Within harmonic transition-state theory on rev-vdW-DF2, the decomposition of chemisorbed or physisorbed SiCl₃OCH(CH₃)₂ to surface-bound SiCl₂OCH(CH₃)₂ and Cl on Si/Ti-terminated Ti₅Si₃(0001) (remark: this method missed its lab check on barriers; the program warned about an electronic state; an earlier saddle may be higher; further bonds break past the saddle) is found to have a log10 k_fwd (s⁻¹) at 200 °C of 12.8, a log10 k_fwd (s⁻¹) at 300 °C of 12.8, a log10 k_fwd (s⁻¹) at 400 °C of 12.8, a log10 of the reverse rate constant in s⁻¹ at 300 °C, per site at unit coverages of -6.8 and a log₁₀ of the surface reaction probability per collision from the gas phase at 300 °C of 0.0.
splitting of AlH(CH₃)F* into AlHF* + CH₃* on the mixed aluminum/ruthenium-terminated RuAl(110) surface was studied in harmonic transition-state theory on rev-vdW-DF2 (remark: this method missed its lab check on barriers; only an estimate, as no saddle converged), where its log10 k_fwd (s⁻¹) at 200 °C equals 10.9, its log10 k_fwd (s⁻¹) at 300 °C equals 11.2, its log10 k_fwd (s⁻¹) at 400 °C equals 11.3, its log10 of the reverse rate constant in s⁻¹ at 300 °C, per site at unit coverages equals 9.4 and its log₁₀ of the surface reaction probability per collision from the gas phase at 300 °C equals 0.0.